Calculated properties

Crystal  Case  Method  Remark  Core-level Hf 4f7/2 binding-energy shift (relative to the substrate's own line) [eV]
hydroxylated monoclinic HfO2(-111) surface (2.3 terminal OH/nm², 2.3 bridging OH/nm²)  surface Hf atom (bonded to 6 O, and to Cl of the adsorbate; 1.6 Å below the adsorbate-free surface's top heavy atom; one of 2 alike) beside intact adsorbed SOCl2, adsorbate coverage of 0.76 per nm²  PBEsol ΔSCF on r²SCAN+rVV10 geometries  its lab check passed, but had no case like this; partly dissociated, with a bond stretched by over 18%; at best metastable, as a reacted form is lower; less sure for a transition metal in a compound  0.18